First-principles data

CH3 adsorbed on Mo(110) precovered with 8.0 O per nm², 1.12 nm² cell by rev-vdW-DF2 => nearest surface Mo distance from adsorbate C 2.31 Å, longest carbon-hydrogen bond length in the adsorbate 1.12 Å